Calculated properties

| crystal | space group | system | method | remark | result |
|---|---|---|---|---|---|
| Ga3AuZr2 | R-3m, No. 166 | - | WC | doubtful: it includes the strain energy of another functional's geometry | ΔH_f -0.57 eV/atom |
| In3BAs2Sb2 | P3m1, No. 156 | - | PBEsol | - | D(E) averaged from about 0.2 eV below to about 0.2 eV above E_F 0.221 states/eV per atom |
| GaAlCo4Fe2 | P4/nmm, No. 129 | - | r2SCAN | - | D(E) averaged from about 0.4 eV below to about 0.4 eV above E_F 0.417 states/eV per atom; spin polarization near E_F -9.44 %; maximum local spin moment 2.915 μB |
| C4Cl6 | C2/m, No. 12 | - | HSE06+D3(BJ) | - | calculated direct band gap 5.649 eV; harmonic average of the effective mass of holes over crystal directions 2.173 m0 |
| SnZnCu2S3Se | Cc, No. 9 | - | r2SCAN | - | mean atomic volume 20.8 Å³/atom |
| C3H9ClSn | P21/m, No. 11 | - | HSE06+D3 | - | smallest first-neighbour distance of hydrogen 1.088 angstrom; d_max from H to its first coordination shell 1.089 angstrom |
| Co6BGe2 | P-62m, No. 189 | - | r2SCAN | doubtful | mean atomic volume 10.6 Å³/atom |
| Ti3Pt2NiSi3 | P3m1 | +2% uniaxial strain along [11-20], other dimensions held | HSE06 | - | calculated VBM–CBM gap 1.29 eV |
| TiV4C5 | R-3m, No. 166 | -1% biaxial strain in the (0001) plane | PBEsol | - | mean atomic volume 8.8 Å³/atom |
| HfPt2Se6 | C2/m | - | rev-vdW-DF2 | - | calculated direct band gap 0.757 eV |
| RuTa5 | Cmmm, No. 65 | - | revTPSS | - | D(E) averaged from about 0.2 eV below to about 0.2 eV above E_F 0.767 states/eV per atom |
| NiCo2Fe | P4/mmm, No. 123 | - | PBEsol | - | mean atomic volume 10.6 Å³/atom |
| VZr2Si2 | P4/mbm, No. 127 | - | PET-OMAD-S (machine-learned potential) | - | VRH shear modulus G 80.01 GPa; E_VRH 202.5 GPa; c11 217.8 GPa; c12 123.7 GPa; c13 100.0 GPa; c33 213.1 GPa |
| Hf3WS4Se4 | Cm, No. 8 | Cm order with 33% unlike pairs | PET-MAD-S 1.6 (machine-learned potential) | - | isotropic aggregate V_S 2.019 km/s; Debye characteristic temperature from elastic data 234.3 K |
| FeNb2Ga2 | P4/mbm | - | PET-OMat-S (machine-learned potential) | - | c11 106.7 GPa; c12 173.0 GPa; c13 144.4 GPa; c33 233.4 GPa; c44 125.9 GPa |
| stannite-type SnCdCu2Te4 | - | - | vdW-DF2 | - | mean atomic volume 34.4 Å³/atom |